With HSE06 hybrid DFT, we obtain for the (100) face of tetragonal NiPPd (P4/nmm, tetragonal) (14.3-Å-thick slab) a computed bandgap energy of 0.00 eV.
With r2SCAN meta-GGA, we obtain for the (11$\bar{2}$0) face of hexagonal Sc$_2$SeTe (P6$_3$/mmc, hexagonal) (7.8-Å-thick slab) an electronic DOS in a window of about ±0.4 eV centered on the Fermi energy of 0.778 states/eV per atom.
With r2SCAN meta-GGA, we obtain for the (001) face of tetragonal BiLa$_2$Te (I4$_1$/amd, tetragonal) (9.7-Å-thick slab) a computed bandgap energy of 0.00 eV.
With HSE12, we obtain for the (110) face of tetragonal Al$_2$PSb (I$\bar{4}$2d, tetragonal) (10.3-Å-thick slab) a CBM depth below vacuum of 4.30 eV.